Calculations on the reaction CH2CH* + O* → C2H2* + OH* on Ir(100) with rev-vdW-DF2 yield a C-H separation at the saddle point for the dissociating bond of 1.31 Å, a TS H···O distance (bond formation) of 1.32 Å, an imaginary frequency of the transition state (magnitude, rigid slab) of 1185 cm⁻¹, a Bader charge on the adsorbate in the transition state (net) of -0.75 e and a ZPE correction to the forward barrier of -0.04 eV. With rev-vdW-DF2, we obtain for the loss of one H atom from adsorbed CH3CH2OH to the Rh(111) surface, leaving CH3CHOH* and H*, at a CH2CHCH2 precoverage of 3.0 per nm² (1.01 nm² of surface per periodic cell) a C-H separation at the saddle point for the dissociating bond of 1.57 Å, an imaginary frequency of the transition state (magnitude, rigid slab) of 827 cm⁻¹, a Bader charge on the adsorbate in the transition state (net) of -0.03 e and a ZPE correction to the forward barrier of -0.16 eV. With rev-vdW-DF2, we obtain for the reaction Co(CH2CHCH2)* → Co(CH2CHCH)* + H* on Co/Si-terminated CoSi2(110) (remark: the surface itself rearranges) a C-H separation at the saddle point for the dissociating bond of 1.86 Å, an imaginary frequency of the transition state (magnitude, rigid slab) of 560 cm⁻¹, a Bader charge on the adsorbate in the transition state (net) of -1.01 e and a ZPE correction to the forward barrier of -0.16 eV. With rev-vdW-DF2, we obtain for CH2CHCH* → CHCHCH* + H* over Ni-terminated δ-Ni2Si(100) (axes b < a < c) in the presence of 15.3 Si per nm² (1.05 nm² of surface per periodic cell) a C-H separation at the saddle point for the dissociating bond of 1.79 Å, an imaginary frequency of the transition state (magnitude, rigid slab) of 670 cm⁻¹, a Bader charge on the adsorbate in the transition state (net) of -1.86 e and a ZPE correction to the forward barrier of -0.19 eV. Calculations on CH3NCH2* → CH3NCH* + H*, Al/Cu-terminated θ-CuAl2(101) with rev-vdW-DF2 yield a C-H separation at the saddle point for the dissociating bond of 1.60 Å, an imaginary frequency of the transition state (magnitude, rigid slab) of 883 cm⁻¹, a Bader charge on the adsorbate in the transition state (net) of -1.32 e and a ZPE correction to the forward barrier of -0.19 eV. Calculations on Rh(CH2CHCH2)(CO)2* dissociation to Rh(CH2CHCH)(CO)2* and H* on the Al/Rh-terminated RhAl(110) surface with 15.8 preadsorbed Rh atoms per nm² (1.01 nm² of surface per periodic cell) with rev-vdW-DF2 yield a C-H separation at the saddle point for the dissociating bond of 1.56 Å, an imaginary frequency of the transition state (magnitude, rigid slab) of 752 cm⁻¹, a Bader charge on the adsorbate in the transition state (net) of -0.50 e and a ZPE correction to the forward barrier of -0.20 eV. With rev-vdW-DF2, we obtain for the dissociation of adsorbed CH3C(CH3)N into adsorbed CH3C(CH2)N and H on Ni/Si-terminated NiSi(010) (b < a < c setting) a C-H separation at the saddle point for the dissociating bond of 1.58 Å, an imaginary frequency of the transition state (magnitude, rigid slab) of 1024 cm⁻¹, a Bader charge on the adsorbate in the transition state (net) of -1.46 e and a ZPE correction to the forward barrier of -0.17 eV. Calculations on transfer of one H atom from adsorbed cyclo[C(CHCH2)CHCHCHCH] to the surface, giving cyclo[C(CHCH)CHCHCHCH]*, on the aluminum-terminated (10-11) facet of Ni2Al3 with rev-vdW-DF2 yield a C-H separation at the saddle point for the dissociating bond of 1.66 Å, an imaginary frequency of the transition state (magnitude, rigid slab) of 824 cm⁻¹, a Bader charge on the adsorbate in the transition state (net) of -2.64 e and a ZPE correction to the forward barrier of -0.20 eV. With rev-vdW-DF2, we obtain for the reaction CH2C(CH)O* → CH2C(C)O* + H* on Al/Ru-terminated RuAl(110) a C-H separation at the saddle point for the dissociating bond of 1.44 Å, an imaginary frequency of the transition state (magnitude, rigid slab) of 705 cm⁻¹, a Bader charge on the adsorbate in the transition state (net) of -1.42 e and a ZPE correction to the forward barrier of -0.13 eV. Calculations on the reaction W(CH3)6* → W(CH2)(CH3)5* + H* on Si-terminated tetragonal WSi2(112) precovered with 14.5 Si per nm² (1.24 nm² cell) with rev-vdW-DF2 (remark: the search may have missed a lower arrangement of the layer; a lower path, on which other bonds change too, may exist; the barrier may be too low, as DFT didn't follow the whole path) yield a C-H separation at the saddle point for the dissociating bond of 2.12 Å, an imaginary frequency of the transition state (magnitude, rigid slab) of 136 cm⁻¹, a Bader charge on the adsorbate in the transition state (net) of -0.67 e and a ZPE correction to the forward barrier of -0.18 eV. Calculations on the reaction Ru(dmpd)2* + O* → Ru(CH3C(CH2)CHC(CH2)CH2)(dmpd)* + OH* on Ru(10-15) precovered with 5.9 O per nm² (1.69 nm² cell, dmpd: 2,4-dimethylpentadienyl) with rev-vdW-DF2 (remark: the layer rearranges into a higher form than its reference, and a lower one may exist; the search may have missed a lower arrangement of the layer) yield a C-H separation at the saddle point for the dissociating bond of 1.39 Å, a TS H···O distance (bond formation) of 1.19 Å, an imaginary frequency of the transition state (magnitude, rigid slab) of 1264 cm⁻¹, a Bader charge on the adsorbate in the transition state (net) of -0.79 e and a ZPE correction to the forward barrier of -0.11 eV. With rev-vdW-DF2, we obtain for the reaction Ti(N(CH3)2)2Cl2* → Ti(CH3NCH2)(N(CH3)2)Cl2* + H* on Si-terminated C54-TiSi2(111) precovered with 8.8 Si per nm² (1.36 nm² of surface per periodic cell) a C-H separation at the saddle point for the dissociating bond of 1.65 Å, an imaginary frequency of the transition state (magnitude, rigid slab) of 488 cm⁻¹, a Bader charge on the adsorbate in the transition state (net) of -0.17 e and a ZPE correction to the forward barrier of -0.19 eV.